Within SevenNet-0 (machine-learned potential), Ru$_{2}$BiO$_{6}$ (P$\bar{3}$1m, No. 162) (remark: without LO-TO splitting) is found to have a highest optical phonon frequency at Γ of 512 1/cm.